DFT results

Q: What does rev-vdW-DF2//r2SCAN+rVV10 give for the reaction Ru(tmm)(CO)3 → Ru(tmm)(CO)2* + CO (Ru(tmm)(CO)3 = tricarbonyl(trimethylenemethane)ruthenium) at a full inhibitor layer of acetic acid (bound by AcOH + OH* → C2H3O2* + H2O; 4.1 per nm²), less one molecule per cell, on native oxide of molybdenum, modeled as amorphous MoO3 with 4.1 OH per nm² (1.46 nm² cell) (remark: not checked against measurements; a structure isn't fully relaxed; from a constrained structure, not a true saddle; one patch of a glass that a learned potential made; the reference layer relaxed to a lower form)?
A: The shift of the transition-state energy by the inhibitor, inhibited less uninhibited surface, each at its best site is 0.41 eV.

Task: estimate the optB88-vdW//r2SCAN+rVV10 result for the reaction MoF6 → MoF5* + F* at a full inhibitor layer of ethanol (bound by EtOH + OH* → C2H5O* + H2O; 5.4 per nm²) on a-Al2O3 slab with 7.2 surface OH per nm² (1.11 nm² cell) (remark: not checked against measurements; one patch of a glass that a learned potential made; the slab has a lower form).
Answer: shift of the transition-state energy by the inhibitor, inhibited less uninhibited surface, each at its best site 0.92 eV